(11-20) InGa2SbAs2 surface (#156), thickness t = 10.7 Å
functional: DFT (r2SCAN)
remark: doubtful: it includes the strain energy of another functional's geometry
surface energy: 0.55 J/m²

(0 0 1) InBi surface (#129), thickness t = 14.6 Å
functional: PET-OMAD-S (machine-learned potential)
surface energy: 0.24 J/m²